First-principles data

When triclinic PdHg7Ag16Ge8O32 [P1, triclinic] is calculated with r2SCAN meta-GGA, the shear modulus is 15 GPa and the Young's modulus is 43 GPa. We ran r2SCAN meta-GGA on hexagonal RhScGe [P-62m, hexagonal] and found that its shear modulus is 79 GPa and its Young's modulus is 202 GPa. When monoclinic MoAlO3 [P2_1/m, monoclinic] is calculated with r2SCAN meta-GGA, the shear modulus is 73 GPa and the Young's modulus is 189 GPa. When monoclinic TiCu2Te3 [C2/m, monoclinic] is calculated with r2SCAN meta-GGA, the shear modulus is 28 GPa and the Young's modulus is 69 GPa. We ran r2SCAN meta-GGA on tetragonal Ni2CoSc4 [I4/mmm, tetragonal] and found that its shear modulus is 48 GPa and its Young's modulus is 122 GPa. We ran r2SCAN meta-GGA on hexagonal Ga9Mn3Si [P6_3/mmc, hexagonal] (NM calculation) and found that its shear modulus is 59.7 GPa and its Young's modulus is 153 GPa. When Ta4Ga2C [Pbam] is calculated with r2SCAN meta-GGA, the shear modulus is 119 GPa and the Young's modulus is 299 GPa. We ran r²SCAN+U on Li2GeVO5 [P4/nmm] and found that its shear modulus is 56 GPa and its Young's modulus is 143 GPa. We ran r2SCAN meta-GGA on cubic EuO [Fm-3m, cubic] and found that its shear modulus is 65 GPa and its Young's modulus is 163 GPa. We ran r2SCAN meta-GGA on orthorhombic Hf3SiN [Cmcm, orthorhombic] and found that its shear modulus is 111 GPa and its Young's modulus is 277 GPa. We ran r²SCAN+rVV10 on chalcopyrite MgGeSb2 and found that its shear modulus is 20 GPa and its Young's modulus is 53 GPa. When tetragonal ordered Sn0.5Ge0.5O2 [P-42_1m, tetragonal] is calculated with r2SCAN meta-GGA, the shear modulus is 118 GPa and the Young's modulus is 301 GPa. When cubic TaAg3Te4 [P-43m, cubic] is calculated with r2SCAN meta-GGA, the shear modulus is 10 GPa and the Young's modulus is 26 GPa. When Ag2CdSiTe4 [I-4] is calculated with r²SCAN+rVV10, the shear modulus is 14 GPa and the Young's modulus is 38 GPa. When cubic Zn3Nb3C [Fd-3m, cubic] is calculated with r2SCAN meta-GGA, the shear modulus is 115 GPa and the Young's modulus is 284 GPa. We ran r²SCAN+rVV10 on rhombohedral Bi2SbSe [R-3m, rhombohedral] and found that its shear modulus is 14 GPa and its Young's modulus is 39 GPa.